DFT results

Calculations on ordered PdSe0.5S1.5 (space group P21) with MS-PBEl yield a computed band gap E_g of 0.00 eV.